Simulation summary

According to HSE06, the (10-10) face of hafnium silver antimonide (Hf6AgSb2) [P-62m, #189] (6.7 Å film) has an E_vac − E_F of 4.09 eV.
According to vdW-DF-cx, the (100) surface of Hf2Ti4In3 [C2/m] (13.8 Å film) has an E_vac − E_F of 3.42 eV.
At the r2SCAN+D3(BJ)-ATM+SOC level, a 2D sheet of indium selenide (In3Se4) [R-3m, #166] (2 layers) (remark: doubtful) shows an E_vac − E_F of 5.09 eV.
According to HSE12, the (11-20) surface of MgAu2AgAl2 [P-3m1] (9.0 Å film) has an E_vac − E_F of 4.63 eV.